orthorhombic ZrNi$_5$ (space group Cmmm, orthorhombic), lattice fixed to that of TiNi$_5$
functional: r2SCAN
remark: without LO-TO splitting
highest optical phonon frequency at Γ: 306 cm^-1

hexagonal LiSrP (space group P$\bar{6}$m2, hexagonal), biaxially strained by -2.4% in the (11$\bar{2}$0) plane
functional: CHGNet 0.3.0 (machine-learned potential)
lowest optical-branch frequency at the BZ center (negative for an imaginary mode): 125.2 cm^-1

SnSi5C6 (space group C222)
functional: GFN1-xTB (tight binding)
polycrystalline longitudinal elastic wave velocity v$_l$: 9.512 km/s
polycrystalline shear wave velocity: 5.560 km/s
Debye temperature derived from elastic moduli: 812.2 K

tetragonal RbNa$_2$BN$_2$ (space group I4/mmm, tetragonal), lattice fixed to that of KNa$_2$BN$_2$
functional: PBEsol
calculated lowest direct bandgap: 2.675 eV

hexagonal LaAuO$_2$ (space group P6$_3$/mmc, hexagonal)
functional: r2SCAN
calculated lowest direct bandgap: 2.955 eV

BiS2 (space group P-1)
functional: SCAN+rVV10
V/N: 26.7 Å³/atom

rhombohedral Pb$_5$S$_2$Se$_3$ (space group R3m, rhombohedral)
functional: PBEsol0+SOC
calculated lowest direct bandgap: 2.352 eV

tetragonal Ag$_4$Pd$_4$Ge (space group I4/mmm, tetragonal)
functional: r2SCAN
ρ$_{calc}$: 10.76 g/cm^3
mean nearest-neighbour (NN) spacing: 2.682 Å
lattice parameter a: 8.198 Å
cell parameter along the c axis: 4.269 Å
average Pd-site bond length (12 nearest neighbors): 2.850 Å

monoclinic RbLiZnS$_2$ (space group C2/c, monoclinic), biaxially strained by +4.5% in the (100) plane
functional: HSE06
calculated lowest direct bandgap: 3.498 eV

LiSrAs (space group P4/nmm)
functional: PBEsol
lowest optical-branch frequency at the BZ center (negative for an imaginary mode): 90.94 cm^-1

tetragonal Zn$_4$S$_3$Te (space group P$\bar{4}$m2, tetragonal)
functional: LDA
calculated lowest direct bandgap: 0.983 eV

hexagonal MgGa$_2$ (space group P6/mmm, hexagonal)
functional: PBEsol
lowest optical-branch frequency at the BZ center (negative for an imaginary mode): 63.01 cm^-1

Al2B3N5 (space group I-4m2), at 10 GPa
functional: PBEsol
calculated lowest direct bandgap: 3.147 eV

monoclinic Ru$_2$Co$_2$Ni (space group P2/m, monoclinic)
functional: r2SCAN
density of states N(E) averaged over approximately E$_F$ ± 0.2 eV: 1.033 states/eV per atom
spin polarization P close to the Fermi level: -29.73 %
largest on-site spin moment: 2.073 μB

monoclinic Ca$_4$LaYN$_4$ (space group P2/m, monoclinic)
functional: PBEsol
formation enthalpy: -1.12 eV atom⁻¹

orthorhombic Sc$_3$NiCu$_2$ (space group Cmmm, orthorhombic), biaxially strained by +3% in the (001) plane
functional: PET-OMat-S (machine-learned potential)
lowest optical-branch frequency at the BZ center (negative for an imaginary mode): 35.10 cm^-1